DFT-r2SCAN gives an ordered alloy with lithium at a site fraction x = 1/16 on the molybdenum sublattice of Mo [Im-3m] (Mo15Li cell in Pm-3m, no net charge, uniaxial-stress tension in [100], other stress components zero) a transverse strain (along [010], at 13.9% tensile strain) of -3.8 %, a transverse strain (along [010], at 15% tensile strain) of -4.2 %, a transverse strain (along [010], at 16.2% tensile strain) of -4.7 % and a transverse strain (along [010], at 17.5% tensile strain) of -5.3 %. DFT-r2SCAN predicts that VC [Fm-3m] (in tension along [100], other stresses relaxed) (remark: past the first instability in r2SCAN) has a transverse strain (along [010], at 5% tensile strain) of -0.8 %, a transverse strain (along [010], at 7.5% tensile strain) of -1.2 %, a transverse strain (along [010], at 10% tensile strain) of -1.5 %, a transverse strain (along [010], at 12.5% tensile strain) of -1.8 %, a transverse strain (along [010], at 15% tensile strain) of -2.1 % and a transverse strain (along [010], at 17.5% tensile strain) of -2.4 %.